{"formula": "LaAgSn", "sg": "Pnma", "xc": "r2SCAN meta-GGA", "interband ε2 (3 eV)": 11, "interband ε2 (5 eV)": 7.5}
{"formula": "Y3PtSn2", "sg": "Pnma", "xc": "r2SCAN meta-GGA", "electrons per atom (filled shells, Sn 5p)": 3.2, "band centre from the Fermi level (filled shells, Sn 5p) [eV]": -2.25}